DFT results

## SrLaCu₂As₂ (P3̄m1)
PET-MAD-S 1.6 (machine-learned potential) results
remark: without LO-TO splitting
top zone-centre optical mode: 197 cm^-1

## TaWSe₃Te (Imm2), neutral Te on the Se site (site 2 of 3), 24-atom cell, from the pure elements
r2SCAN+rVV10 results
formation enthalpy: 0.77 eV

## V₃Ru₄Zn(112̄0) surface (R3̄m), 6.3 Å film
HSE06 results
remark: doubtful: it includes the strain energy of another functional's geometry
surface energy: 2.78 J m-2

## IrRh₄ (I4/m)
r²SCAN results
D(E) averaged from about 0.2 eV below to about 0.2 eV above E_F: 1.205 states/eV per atom

## CaAl₂S₂Se₂ (Cccm), neutral Al monovacancy, 56-atom cell
PBEsol results
total spin magnetic moment of the cell: 1 Bohr magnetons
largest on-site spin moment: 0.415 Bohr magnetons

## MgZr₆Al (P4/mmm), substitutional Mn impurity at the Mg site, 1 in 4
BLYP results
remark: doubtful
total spin magnetic moment of the cell: 3.782 Bohr magnetons

## Sc₃CuAl₂(101) surface (P4/mmm), 15.3 Å film
PBEsol results
D(E) averaged from about 0.2 eV below to about 0.2 eV above E_F: 0.740 states/eV per atom

## Ga₄SeS₃ (C2/m), substitutional Pb impurity at the Ga site (site 4 of 4), 1 in 24
LDA results
remark: doubtful
total spin magnetic moment of the cell: 0.000 Bohr magnetons
largest on-site spin moment: 0.000 Bohr magnetons

## nickel monoboride (NiB) (Cmcm), substitutional O impurity at the B site, 12.5% O
r2SCAN+rVV10 results
D(E) averaged from about 0.4 eV below to about 0.4 eV above E_F: 0.362 states/eV per atom

## Zr₃Pt₂AuAl₃ (P31m), neutral Au on the Zr site, 54-atom cell, from the pure elements
r²SCAN results
formation enthalpy: 1.75 eV

## TiAl3-type Pd3In (I4/mmm), Ni substituting for In, 1 in 8
HSE03 results
D(E) averaged from about 0.4 eV below to about 0.4 eV above E_F: 0.423 states/eV per atom
near-E_F spin polarization: -4.80 %
total spin magnetic moment of the cell: 1.169 Bohr magnetons
largest on-site spin moment: 1.096 Bohr magnetons

## MnPd3Zn4 (P4/mmm)
BEEF-vdW results
D(E) averaged from about 0.4 eV below to about 0.4 eV above E_F: 0.448 states/eV per atom
near-E_F spin polarization: -19.01 %
largest on-site spin moment: 3.327 Bohr magnetons